Simulation summary

Crystal; Space group; Case; Functional; Remark; Result
Ga1 Ni1 Pd1 Sc1; F-43m; neutral Sc on the Pd site, supercell size: 32 atoms; r²SCAN; -; density of states within about 0.4 eV of the Fermi level 0.587 states/eV per atom
Ni3Cu3Sn2; Pmmm; neutral Ni vacancy (next to 6 Cu, 2 Ni and 4 Sn), 32-atom cell; PBEsol; -; density of states within about 0.4 eV of the Fermi level 0.512 states/eV per atom
Sc2Ir3Rh3B4; P2/m; Co substituting for Rh (site 1 of 3), 1 in 6; r²SCAN; -; density of states within about 0.4 eV of the Fermi level 0.367 states/eV per atom
Zr5Ge4; P63/mcm; neutral Ge vacancy (8-fold site), 36-atom cell; r2SCAN+D3(BJ)-ATM; -; density of states within about 0.4 eV of the Fermi level 0.497 states/eV per atom
Ge2 Ir1; C2/m; -; BEEF-vdW; doubtful; density of states within about 0.4 eV of the Fermi level 0.351 states/eV per atom
Ca1 Hf2 Sb4 Sr1; P2/m; -; LDA; -; density of states within about 0.4 eV of the Fermi level 0.259 states/eV per atom
tantalum disilicide; P3112; Si-site Mo, 1-in-18 replacement; LDA; -; density of states within about 0.4 eV of the Fermi level 0.360 states/eV per atom
NiAs-type palladium monotelluride; -; neutral Pd vacancy defect, supercell size: 32 atoms; r²SCAN; -; density of states within about 0.4 eV of the Fermi level 0.514 states/eV per atom
Ca2 Ga2 Sr1; P4/mbm; Sr-site K, 1-in-6 replacement; PBEsol; doubtful; density of states within about 0.4 eV of the Fermi level 0.748 states/eV per atom
Hf1 N4 Nb1 Ta2; P3m1; neutral Hf on the Nb site, supercell size: 32 atoms; HISS; -; density of states within about 0.4 eV of the Fermi level 0.153 states/eV per atom
Ru6 Ta1 W1; P4/mmm; -; optB86b-vdW; -; density of states within about 0.4 eV of the Fermi level 1.033 states/eV per atom
Mg7 Sc1; Fm-3m; neutral Sc vacancy defect, supercell size: 64 atoms; HSE06; -; density of states within about 0.4 eV of the Fermi level 0.567 states/eV per atom
Pt1 Se2 Te2 Zr1; P-3m1; neutral interstitial H atom, supercell size: 24 atoms; r2SCAN+SOC; -; density of states within about 0.4 eV of the Fermi level 0.165 states/eV per atom
Au1 Ir13 Rh2; C2; distant dopant pair; LDA; -; density of states within about 0.4 eV of the Fermi level 1.011 states/eV per atom
Bi1 Cr4 Se8; R-3m; Cr-site Fe (site 1 of 2), 1-in-8 replacement; PBEsol; -; "density of states within about 0.4 eV of the Fermi level 0.599 states/eV per atom; spin polarisation near the Fermi level 39.22 %; net spin moment of the cell 22.49 μB; largest spin moment on one atom 2.950 μB"
Co3 Cu1 Nb2; R-3m; neutral Co on the Nb site, supercell size: 24 atoms; r2SCAN+rVV10; doubtful: the cells may be in different spin or electronic states, so their differences needn't come from the stated change; "density of states within about 0.4 eV of the Fermi level 0.911 states/eV per atom; net spin moment of the cell 22.76 μB"
Ba8 Ca1 Sr2; P-1; neutral Ba vacancy defect (next to 7 Ba and 1 Sr), supercell size: 33 atoms; PBEsol; -; density of states within about 0.4 eV of the Fermi level 1.508 states/eV per atom
La6 Se8 Y1; I4/mmm; neutral La vacancy defect, supercell size: 30 atoms; r²SCAN; -; density of states within about 0.4 eV of the Fermi level 0.427 states/eV per atom
α-elemental tin; -; substitutional W impurity, 1-in-32 replacement; HSE06; doubtful: a missing or small moment may come from starting with too little spin, or none; density of states within about 0.4 eV of the Fermi level 0.211 states/eV per atom
L12 NbRu3; Pm-3m; Nb-site Zr, Zr doping level: 25%; TASK; -; density of states within about 0.4 eV of the Fermi level 1.008 states/eV per atom
Se1 Ta2; P4/nmm; -; HSE06+D3(BJ); -; density of states within about 0.4 eV of the Fermi level 0.400 states/eV per atom
As1 Ga1 In1 N1; Pmm2; neutral Ga interstitial, supercell size: 32 atoms; r2SCAN+SOC; -; density of states within about 0.4 eV of the Fermi level 0.144 states/eV per atom
Co1 Fe1 Ga1 Ru1; F-43m; Co-site Zn, Zn doping level: 25%; optPBE-vdW; -; "density of states within about 0.4 eV of the Fermi level 0.574 states/eV per atom; spin polarisation near the Fermi level -12.15 %; net spin moment of the cell 16.87 μB; largest spin moment on one atom 2.809 μB"
Pt1 Ru1; P4/nmm; Pt-site Zn, 1-in-16 replacement; r2SCAN+rVV10; -; density of states within about 0.4 eV of the Fermi level 0.858 states/eV per atom
Cu1 Hf4 Ir3; I4/mmm; -; PBEsol; -; density of states within about 0.4 eV of the Fermi level 0.614 states/eV per atom
Mn5Si3-type Zr5Si3; P63/mcm; Nb substituting for Zr (8-fold site), 1 in 20; PBEsol; -; density of states within about 0.4 eV of the Fermi level 0.523 states/eV per atom
hafnium dodecaboride; Fm-3m; -; HSE06; -; density of states within about 0.4 eV of the Fermi level 0.084 states/eV per atom
Ag2 S6 Sb1 V3; P-62m; -; optB88-vdW; -; density of states within about 0.4 eV of the Fermi level 0.569 states/eV per atom
Ba1 Ga2 Ge1 In1; C2; -; r2SCAN+SOC; -; density of states within about 0.4 eV of the Fermi level 0.312 states/eV per atom
Al1 Au1 Pd4; C2/m; -; r2SCAN+SOC; -; density of states within about 0.4 eV of the Fermi level 0.505 states/eV per atom
NiPS; Pca21; neutral Ni vacancy, 24-atom cell; optB88-vdW; -; density of states within about 0.4 eV of the Fermi level 0.466 states/eV per atom
A15 niobium-three-tin; Pm-3n; Nb-site Zr, 1-in-24 replacement; r2SCAN+SOC; doubtful: the cells may differ in a second way, such as a distortion that only some of them made, so their differences needn't come from the stated change; density of states within about 0.4 eV of the Fermi level 1.103 states/eV per atom